## free-standing 2H-MoSe2 monolayer with an adsorbed Y atom
HSE06 results
remark: such values missed their lab check
transition level above valence band (+2/+1): 0.38 eV
transition level below conduction band (+2/+1): 1.60 eV
transition level relative to the vacuum level (+2/+1): -5.35 eV